Computed values

[r²SCAN+rVV10] AsRh6Sb3Sr (P-6m2): DOS within ~0.4 eV of EF = 0.445 states/eV per atom
[GGA-PBEsol] GeMoSi3W (Cmcm): lowest ω_opt(Γ) (< 0 if imaginary) = 114.8 1/cm
[rVV10] Pt4S4Se3Te (P3m1), Cr-for-Pt substitution (CrPt) (next to 6 Se), 1 out of 12: ΔE_sub = -0.27 eV
[SevenNet-l3i5 (machine-learned potential)] Ag4Cu10NiPt (Pm): bulk modulus K = 137 GPa
[GGA-PBEsol] Sc4PtCu2Ga (R-3m), W substituting for Sc (14-fold site), 1 in 16: DOS within ~0.4 eV of EF = 0.699 states/eV per atom
[GGA-PBEsol] GaAl2B2As5 (R3m), (11-20) surface, 5.6 Å film: surface energy γ = 0.66 J m-2
[GGA-PBEsol] kyanite (Al2SiO5) (P-1), Ru substituting for Al (site 1 of 4), 1 in 8: net μ_spin per cell = 1 μB, largest single-site spin moment (m_max) = 0.658 μB
[r²SCAN+SOC] As4CaY2Zr (P2/m), neutral Ca-on-Zr antisite defect (CaZr), vs. pure elements, 32 atoms/cell (remark: doubtful: it includes the strain energy of another functional's geometry): defect formation energy = 0.86 eV
[HSE] Ba4Cl4Si (C2/m), (001) facet, 9.7 Å slab: calculated energy gap = 1.02 eV
[HSE] Bi2CuY6 (P31m), neutral Cu-on-Y antisite defect (CuY) (14-fold site), vs. pure elements, 27 atoms/cell (remark: doubtful: it includes the strain energy of another functional's geometry): defect formation energy = 0.92 eV
[HISS] Ir2La3 (R-3): DOS within ~0.4 eV of EF = 0.628 states/eV per atom
[PET-OMAD-S (machine-learned potential)] AlAu2LaZn (I-4m2), (100) facet, 6.3 Å slab: surface energy γ = 1.10 J m-2